DFT results

When Al2GaTa in I4/mmm is calculated with r²SCAN, the K0 is 145 GPa.